First-principles data

Li2CuAuO4 (P42/mnm) by DD-r2SCANH with spin-orbit coupling => energy by which the lowest direct gap exceeds the band gap with the DD-r2SCANH functional 0.50 eV
La4O4Se3 (Amm2) by DD-r2SCANH with spin-orbit coupling => energy by which the lowest direct gap exceeds the band gap with the DD-r2SCANH functional 0.02 eV